compound; space group; measured; theory; electronic part of the relative permittivity at the r²SCAN level
Cs₂ZrF₆; P3̄m1, trigonal; -; r²SCAN; 2.25
Li₂WSe₄; I4̄2m, tetragonal; -; r²SCAN; 4.66
Tl₃ScF₆; Fm3̄m, cubic; -; r²SCAN; 3.10
Ba3CdTa2O9; P-3m1; -; r²SCAN; 4.37
Cs₂PbF₆; P6₃mc, hexagonal; -; r²SCAN; 2.26
montroydite (HgO); Pnma, orthorhombic; -; r²SCAN; 5.56
xenotime-type LaPO₄; -; -; r²SCAN; 3.18
LuCu2ScS4; Pm; -; r²SCAN; 8.52
Pb3Mg3HfO6(SO4)2; P321; -; r²SCAN; 3.34
Hg2TeO3; Pma2; -; r²SCAN; 4.99
Na₅LiSbP; P6̄m2, hexagonal; -; r²SCAN; 6.59
NbI₂Cl₂; Immm, orthorhombic; -; r²SCAN; 5.99
GaAs; -; electronic permittivity = 10.86 (zincblende, 300 K); r²SCAN; 11.63
demicheleite-(I) (BiSI); -; -; r²SCAN; 8.69
SrLuCuS₃; Cmcm, orthorhombic; -; r²SCAN; 6.12
Ba2LaSbO6; Fm-3m; -; r²SCAN; 3.99
Si₃O₅(OH)₂; C2, monoclinic; -; r²SCAN; 2.30
SrCaSi; Pnma; -; r²SCAN; 12.18
zavaritskite (BiOF); P4/nmm; -; r²SCAN; 4.57
SrS₂; I4/mcm, tetragonal; -; r²SCAN; 5.00
Bi₂TeO₆; Cmce, orthorhombic; -; r²SCAN; 5.42
V₂O₅; Cmcm, orthorhombic; V2O5 (Pmmn): electronic permittivity = 4; r²SCAN; 5.54
TlAgTeO3; Iba2; -; r²SCAN; 5.42
BaSn2As2; P-3m1; -; r²SCAN; 14.24
Rh₂O₃; Fddd, orthorhombic; -; r²SCAN; 12.79
RbNaCdTe₂; I4̄m2, tetragonal; -; r²SCAN; 5.39
Li₂AuF₅; C2/c, monoclinic; -; r²SCAN; 2.22
SrMgZnN2; P3m1; -; r²SCAN; 6.21
Rb₂Sr(O₂)₂; Ibam, orthorhombic; -; r²SCAN; 2.53
NaPbI₃; R3c, rhombohedral; -; r²SCAN; 4.89
BaCu₂S₂; Pnma, orthorhombic; -; r²SCAN; 7.96
Li4PbSnS4; P3m1; -; r²SCAN; 7.48